DFT results

GGA-PBE run on PbTi2NbO6 (P4/mmm) finished: DOS within ~0.2 eV of EF = 0.727 states/eV per atom
PET-OMAD-S (machine-learned potential) run on hexagonal WC (P-6m2), +1.5% (0001) biaxial strain finished: strain energy = 10.42 meV per atom, average in-plane stress (tensile positive) = 10.56 GPa